DFT results

compound & space group & functional & remark & ε(0) & experiment \\
\hline
Ba2BiI & R-3m & PBEsol & doubtful & 15.0 & - \\
GaPO4 & C2221 & GAM & - & 5.1 & GaPO4 (P3121): static permittivity 6.1 (along a, constant stress) \\